Compound	Space group	Case	Method	Volume [Å³ per atom]
ordered Cd₀.₃₇₅Zn₀.₆₂₅S₀.₇₅Te₀.₂₅	P3m1, #156	-	r²SCAN	23.9
Mn₅CoNi	R3m, #160	-1% biaxial strain in the (0001) plane	r2SCAN+rVV10	10.1